When PtCdBr5 (C2/c, No. 15) is calculated with r2SCAN+rVV10, the mean Bader atomic volume of cadmium is 18.7 Å3, the mean Bader atomic volume of platinum is 17.7 Å3 and the mean Bader atomic volume of bromine is 31.8 Å3.

When Rh2V3Nb3 (Pmm2, No. 25) is calculated with DFT (r2SCAN), the N(EF) is 0.60 per eV per atom.

When Sc2RhSi3 (P63/mmc) is calculated with DFT (r2SCAN), the Sc 3d electron count per atom (filled states) is 1.9, the scandium 3d band centre (filled states only, Fermi level at zero) is -2.28 eV, the Rh 4d electron count per atom (filled states) is 8.5, the rhodium 4d band centre (filled states only, Fermi level at zero) is -3.05 eV, the Si 3p electron count per atom (filled states) is 3.0 and the silicon 3p band centre (filled states only, Fermi level at zero) is -3.85 eV.

When HfNaCsS3 (Cmcm, No. 63) is calculated with r2SCAN+rVV10, the valence-band separation Ev1 − Ev2 is 0.14 eV.

We ran DFT (r2SCAN) on Pd8Ag2Bi (C2/m) and found that its formation enthalpy is -0.13 eV/atom.

We ran DFT (r2SCAN) on Zn3Pd7 (C2/m, No. 12) and found that its σ_abs/V for a small spherical nanoparticle in water at λ = 400–700 nm is 18 μm²/μm³ and its σ_abs/V for a small spherical nanoparticle in water at λ = 700–1350 nm is 4.2 μm²/μm³.

We ran r2SCAN+rVV10 on BiAgCs2Br6 (Fm-3m, No. 225) and found that its frequency of the uppermost Br NQR line is 102 MHz.

When Ba2MgZn4Si3 (P-4m2) is calculated with DFT (r2SCAN), the bulk resistivity times mean free path along the axis where the product is largest is 74.0 ×10⁻¹⁶ Ω m².